Calculated properties

Within HSE06, Mg2Hg4S2Te3Se in P1 is found to have a ρ of 6.326 g/cm³, a mean nearest-neighbour distance of 2.592 Å, a cell parameter a of 7.596 Å, a lattice parameter b of 7.597 Å, a lattice parameter c of 7.605 Å and an average distance between Te and its 4 nearest neighbours of 2.806 Å.